With PBEsol on HSE06 geometries, we obtain for the Va_{O}–Ba_{Hf} center in baddeleyite-type HfO2 (charge -3, spin 1/2, on the O site with 3 Hf at a mean 2.08 Å, about C1 symmetry, nucleus: Hf with 6 O at 2.15 to 2.41 Å, with the most spin) a N↑ − N↓ in the atom's Voronoi cell of 0.333 electrons.